Simulation summary

free-standing (111) slab of cubic (Fm-3m) HfO2 with 5 cation layers, with 2 × (O replaced by 2 F) on each face per 44 Å² cell by r2SCAN+rVV10 (remark: not checked against measurements; the film left that phase as it relaxed, and what it became depends on the search) -> mean cation Bader charge Q_B in cation layer 1 from the surface, averaged over the upper and lower faces 2.68 e, mean cation Bader charge Q_B in cation layer 2 from the surface, averaged over the upper and lower faces 2.66 e, mean cation Bader charge Q_B in cation layer 3 from the surface, averaged over the upper and lower faces 2.66 e